DFT results

Crystal	Space group	Functional	D(E) averaged from about 0.2 eV below to about 0.2 eV above E_F [states/eV per atom]
BaPd2P2	P4/mmm, tetragonal	rev-vdW-DF2	0.392